Q: What does PW91 give for InGaAl2As2Sb2 (space group C2, no. 5) (remark: doubtful: the gap is so narrow that the bands may be crossed or inverted)?
A: The calculated band gap is 0.1 eV.